DFT results

At the r2SCAN level, a Zn atom (bonded to 3 O and 1 H; to 4 O without the defect; 1.69 Å from the defect) at an O vacancy holding one H (charge -1; as H on metal; the missing O was bonded to 4 Zn; nearest metals Zn at 1.6 Å, Zn at 1.8 Å, Zn at 1.9 Å, Zn at 2.1 Å and Zn at 2.9 Å) in Ga-Zn-O in the amorphous phase (Ga:Zn at. ratio 1:2) (remark: such values missed their lab check; a learned potential made the glass; it may ionize in a larger cell; metals trap two of the electrons, and in HSE06 such forms are almost never as stable as charge +1) shows a quadrupole coupling C_Q of ⁶⁷Zn of 19.7 MHz and a field-gradient asymmetry η of 0.54.
According to r2SCAN+rVV10, the reaction Ru(acac)2(CO)2 → Ru(acac)2(CO)* + CO (Ru(acac)2(CO)2 = bis(acetylacetonato)dicarbonylruthenium) on amorphous MoO3 with 4.1 OH per nm² (a model of molybdenum's native oxide) (1.46 nm² cell) (remark: this method missed its lab check on barriers; from a constrained structure, not a true saddle; its electronic state is in doubt; one patch of a glass that a learned potential made) has an activation barrier (from the adsorbed state) of 1.94 eV and a transition-state energy (relative to the separated reactants) of 0.69 eV.
According to PBEsol on r2SCAN geometries, interstitial O (in the electrode's outer plane that the polarization points away from; nearest its centre are O at 0.0 Å, W at 1.9 Å and W at 2.0 Å) in a stack of orthorhombic-phase Hf0.5Zr0.5O2 layer contacted on both sides by W(001), with oxygen added at 6.0 atoms nm⁻² (remark: atoms' shifts narrowly missed their lab check; one small model of the interface; the stack has a lower, rebuilt form) has an initial-state Hf 4f binding-energy shift caused by the defect (one atom 3.8 Å from the defect's centre) of 0.05 eV.
At the G0W0 from r2SCAN + r2SCAN relaxation energies level, Ce on Pb's site in Pb2ZrTiO6 (space group R3m) (on the 3a site with 9 O neighbours at a mean 2.77 Å) (remark: less sure for a partly filled d or f shell; the host's gap is unsure; a doubtful quasiparticle; not converged with the cell's size; not checked against measurements) shows a transition level above valence band (+2/+1) of 1.39 eV.
According to rev-vdW-DF2, the reaction acac* + H2O* → Hacac* + OH* on Co(0001) (Hacac: acetylacetone (enol), acac: acetylacetonate) has a O-H distance in the transition state (breaking bond) of 1.29 Å, a O-H distance in the transition state (forming bond) of 1.15 Å, a magnitude of the transition state's imaginary frequency (rigid slab) of 494 cm-1, a net Bader charge on the adsorbate in the transition state of -1.22 e and a zero-point correction to the forward barrier of -0.09 eV.
According to RPBE on rescaled r2SCAN geometries, a free-standing 0.81 nm diameter [111] nanowire of Ir (space group Fm-3m) (24 atoms per repeat, 300 K, current along the wire) (remark: not checked against measurements; functionals differ widely on its moments; the k-mesh may miscount a channel; very sensitive to the Fermi level) has a ballistic conductance (Fermi level shifted by -0.2 eV) of 4.74 G₀, a ballistic conductance (Fermi level shifted by -0.1 eV) of 4.21 G₀, a ballistic conductance (Fermi level shifted by +0.1 eV) of 2.80 G₀ and a ballistic conductance (Fermi level shifted by +0.2 eV) of 3.27 G₀.
According to ωB97M-V//ωB97X-D3(BJ), Cl⁻ formation from gas-phase WF4Cl2⁻ by neutral loss of WF4Cl (remark: not checked against measurements) has a dissociation energy at 0 K of 3.02 eV.
According to ωB97M-V/C-PCM//B3LYP-D4, the aqueous cleavage of the Ge-Ge bond of GeH3-GeH3 (a cluster model of germanium) by F⁻ (extra explicit H2O: 3, etchant: 1 mol/L, pathway: direct, no adduct) (remark: this method missed its lab check; no saddle was found, so a constrained structure stands in for it) has a Gibbs energy of the first transition state relative to the separated reactants (Ge-F forms and Ge-Ge breaks, 25 °C) of 129.5 kJ/mol and a Gibbs energy of the second transition state relative to the separated reactants (Ge-O forms, 25 °C) of 134.4 kJ/mol.